DFT results

## InGaZnO4 quenched into the amorphous state at 3 K ps⁻¹, O atom (bonded to 2 In, 1 Ga and 1 Zn; 2.99 Å from the defect) at an O vacancy (charge +2; the missing O was bonded to 2 In and 2 Ga; nearest metals Ga at 2.0 Å, Ga at 2.3 Å, In at 2.5 Å, In at 2.5 Å and Ga at 3.0 Å)
r2SCAN meta-GGA results
remark: such values missed their lab check; a learned potential made the glass
quadrupole coupling C_Q of ¹⁷O: -1.25 MHz
field-gradient asymmetry η: 0.35